Calculated properties

An N atom (in C8H25HfN4; bonded to H, 2 C and Hf) of reacted Hf(NMe2)4 (split into C6H18HfN3 (on O) and C2H7N (with H from the slab, with no bond to the surface)) on AlN(101̄0) with one OH adsorbed at each top-layer Al site and one H at each top-layer N site (at a coverage of 1.08/nm²) was studied in r²SCAN on r²SCAN+rVV10 geometries (remark: the surface is metastable, as it has a lower form; other products may be lower), where its N Bader charge (ground state) equals -1.14 e, its QTAIM charge of N in the presence of the core hole, including the hole's charge equals -1.17 e and its core-hole-induced increase in the adsorbate's Bader electron count (overestimates CT) equals 0.09.
Within ωB97M-V/C-PCM//B3LYP-D4, the aqueous oxidation of the Si-Si bond of Si(SiH3)F2-SiH3 (a cluster model of silicon) by HO2⁻ (2 further explicit waters, etchant at 1 mol/L, multistep oxidation) (remark: this method missed its lab check) is found to have a ΔG_RC relative to isolated reactants (T = 25 °C) of 21.9 kJ mol⁻¹, a ΔG(INT) vs. separated reactants (adduct, 25 °C) of -55.3 kJ mol⁻¹, a relative Gibbs energy of TS2 at 25 °C (forming Si-O, breaking Si-Si and O-O, transferring H, separated reactants = 0) of -25.2 kJ mol⁻¹ and a ΔG of the product complex vs. separated reactants (25 °C) of -607.9 kJ mol⁻¹.